monoclinic ZrO$_{2}$($\bar{1}$11) hydroxylated to 4.5 bridged OH groups/nm², surface Zr atom (bonded to 6 O, and to Cl of the adsorbate; 1.6 Å below the adsorbate-free surface's top heavy atom; one of 2 alike) beside intact adsorbed Cl2, coverage 0.75 per nm² by HSE06 ΔSCF on r2SCAN+rVV10 geometries (remark: its lab check passed, but had no case like this; at best metastable, as a reacted form is lower; a bond of the surface opens; less sure for a transition metal in a compound) => E$_{B}$(Zr 3d5/2) − E$_{B}$(substrate Zr 3d5/2) -0.24 eV
hydroxyl-covered wurtzite-type ZnO(0001) bearing 5.6 bridge-bonded OH groups per square nanometer, Zr atom (in C9H17N2Zr; bonded to 2 N and 5 C, and to 2 O of the surface) of the adsorbed product of the step O-H* + ZrCp(NMe2)3 → O-Zr(C5H5)(NMe2)2* + HNMe2, coverage 0.92 per nm² by r2SCAN ΔSCF on r2SCAN+rVV10 geometries (remark: not checked against measurements; the slab has an unscreened polarization field; the product may have lower forms; less sure for a transition metal in a compound) => Zr 3d5/2 core-level binding-energy shift relative to Zr bonded to 3 N and 5 C in gaseous ZrCp(NMe2)3 -1.60 eV, initial-state part of the Zr 3d5/2 shift (relative to Zr bonded to 3 N and 5 C in gaseous ZrCp(NMe2)3) -0.82 eV, final-state (screening) part of the Zr 3d5/2 shift (relative to Zr bonded to 3 N and 5 C in gaseous ZrCp(NMe2)3) -0.78 eV
α-cristobalite-type SiO$_{2}$(101) with a surface fluorine concentration of 4.9 × 10¹⁸ atoms m⁻², Zr atom (in C6H18N3Zr; bonded to 3 N, and to F and O of the surface) of reacted Zr(NMe2)4 (split into C6H18FN3Zr (with F from the slab, on O and Si) and C2H6N (on Si)), coverage 0.61 per nm² by r2SCAN ΔSCF on r2SCAN+rVV10 geometries (remark: not checked against measurements; other products may be lower; less sure for a transition metal in a compound) => ΔBE(Zr 3d5/2) relative to Zr bonded to 4 N in gas-phase Zr(NMe2)4 2.29 eV, initial-state part of the Zr 3d5/2 shift (relative to Zr bonded to 4 N in gaseous Zr(NMe2)4) 2.68 eV, final-state (screening) part of the Zr 3d5/2 shift (relative to Zr bonded to 4 N in gaseous Zr(NMe2)4) -0.39 eV
hydroxylated anatase TiO$_{2}$(001) slab with 4.7 terminally bound OH per nm² of surface, Zr atom (in C6H18N3Zr; bonded to 3 N, and to 3 O of the surface) of the adsorbed product of the step O-H* + Zr(NMe2)4 → O-Zr(NMe2)3* + HNMe2, coverage 0.78 per nm² by PBEsol ΔSCF on r2SCAN+rVV10 geometries (remark: not checked against measurements; the real surface's full reconstruction is left out; the product may have lower forms; less sure for a transition metal in a compound) => ΔBE(Zr 3d5/2) relative to Zr bonded to 4 N in gas-phase Zr(NMe2)4 1.34 eV